- Cu6AuGe2 in Immm: r²SCAN plasma frequency 5.46 eV, Fermi velocity vF (rms) 7.92 ×10⁵ m/s, ρλ 13.7 ×10⁻¹⁶ Ω m², smallest intraband plasma frequency 5.10 eV, maximum plasma frequency 5.93 eV, ρ0λ along the best axis 11.0 ×10⁻¹⁶ Ω m²
- Pr3Tl in Pm-3m: r²SCAN plasma frequency 3.12 eV, Fermi velocity vF (rms) 3.43 ×10⁵ m/s, ρλ 18.9 ×10⁻¹⁶ Ω m², current spin polarization 4 %
- Sr8CuAu2 in C2/m: r²SCAN plasma frequency 2.33 eV, Fermi velocity vF (rms) 3.27 ×10⁵ m/s, ρλ 31.5 ×10⁻¹⁶ Ω m², smallest intraband plasma frequency 1.96 eV, maximum plasma frequency 2.80 eV, ρ0λ along the best axis 23.0 ×10⁻¹⁶ Ω m²
- Sr2MgGa4Al3 in P-4m2: r²SCAN plasma frequency 4.11 eV, Fermi velocity vF (rms) 8.07 ×10⁵ m/s, ρλ 25.1 ×10⁻¹⁶ Ω m², smallest intraband plasma frequency 2.02 eV, maximum plasma frequency 4.83 eV, ρ0λ along the best axis 18.8 ×10⁻¹⁶ Ω m²
- Pt2BiTe in P-6m2: r²SCAN plasma frequency 5.34 eV, Fermi velocity vF (rms) 6.52 ×10⁵ m/s, ρλ 12.0 ×10⁻¹⁶ Ω m², smallest intraband plasma frequency 5.24 eV, maximum plasma frequency 5.40 eV, ρ0λ along the best axis 11.9 ×10⁻¹⁶ Ω m²
- V4InAlN2 in P-6m2: r²SCAN plasma frequency 2.52 eV, Fermi velocity vF (rms) 2.41 ×10⁵ m/s, ρλ 20.3 ×10⁻¹⁶ Ω m², smallest intraband plasma frequency 1.14 eV, maximum plasma frequency 2.98 eV, ρ0λ along the best axis 15.2 ×10⁻¹⁶ Ω m²
- Ti2Ta in P-1: r²SCAN plasma frequency 3.47 eV, Fermi velocity vF (rms) 2.60 ×10⁵ m/s, ρλ 11.7 ×10⁻¹⁶ Ω m², smallest intraband plasma frequency 3.22 eV, maximum plasma frequency 3.83 eV, ρ0λ along the best axis 9.64 ×10⁻¹⁶ Ω m²
- Ca3Pt3CuAs4 in Pmmm: r²SCAN plasma frequency 3.46 eV, Fermi velocity vF (rms) 6.23 ×10⁵ m/s, ρλ 27.7 ×10⁻¹⁶ Ω m², smallest intraband plasma frequency 3.27 eV, maximum plasma frequency 3.80 eV, ρ0λ along the best axis 23.0 ×10⁻¹⁶ Ω m²